[r²SCAN] H_i in a-In-Ga-Zn-O (In:Ga:Zn = 4:2:3), net charge +1, hydroxide with Zn–O = 2.02 and 2.32 Å, In–O = 2.29 Å, shortest noncovalent H···O distance 2.3 Å (remark: a learned potential made the glass; this method's wavenumbers just missed their lab check): ν_O-H (harmonic) = 3674 1/cm, r(O–H) = 0.970 Å, H Bader charge = 0.55 e